Crystal & Symmetry & System & Functional & Remark & CBM depth below vacuum [eV] \\
\hline
Li$_{2}$O (lithium oxide) & P4$_{2}$/mnm, No. 136 & (001) surface plane, 13.8-Å-thick slab & HSE06 & - & 1.36 \\
InAl$_{3}$P$_{2}$As$_{2}$ & R3m, No. 160 & (11-20) surface plane, 6.0-Å-thick slab & HSE12+SOC & - & 4.69 \\
ScCuSe2 & C2/m & (100) surface, 12.5 Å film & BEEF-vdW & - & 4.29 \\
PbZrF6 & - & (110) film, about 9 Å thick & HSE06 & - & 2.72 \\
W2Mo3S6Se4 & Cm & sheet, 1 layer & rVV10 & - & 4.17 \\
Mn$_{2}$Ta$_{2}$O$_{7}$ (manganese tantalum oxide) & C2/m, No. 12 & (110) surface plane, 10.5-Å-thick slab & PBEsol & not the ground state & 3.85 \\
perovskite gadolinium chromite & - & (001) surface plane, 10.5-Å-thick slab & r2SCAN & not the ground state & 3.11 \\
CdGePAs & Cc & (010) surface, 16.5 Å film & N12 & - & 4.05 \\
ZrS$_{2}$Br$_{2}$ & P-1, No. 2 & free-standing 2D crystal, 2 ML & rVV10 & - & 4.74 \\
Cu$_{2}$SiO$_{3}$ & Cmc2$_{1}$, No. 36 & (110) surface plane, 4.7-Å-thick slab & sX-LDA & - & 4.58 \\
Mg-Hf-Pt-Bi compound MgHfPt$_{2}$Bi$_{2}$ & I-42d, No. 122 & (110) surface plane, 4.6-Å-thick slab & r2SCAN & - & 3.82 \\
Sb$_{2}$S$_{3}$ (antimony trisulfide) & - & neutral missing Sb atom (3-fold site) in a sheet, 30-atom supercell & r2SCAN & doubtful & 5.27 \\
BaAgSbSe$_{3}$ & P2$_{1}$/m, No. 11 & (010) surface plane, 6.3-Å-thick slab & optB88-vdW & - & 3.67 \\
NaMg2AlS4 & I-42m & (100) surface, 12.0 Å film & BLYP & - & 3.58 \\
KBr$_{3}$ (potassium tribromide) & R-3m, No. 166 & (11-20) surface plane, 10.6-Å-thick slab & LAK & - & 4.01 \\
Cs$_{2}$ZrCl$_{4}$Br$_{2}$ & C2/m, No. 12 & (001) surface plane, 12.2-Å-thick slab & PBEsol & - & 3.24 \\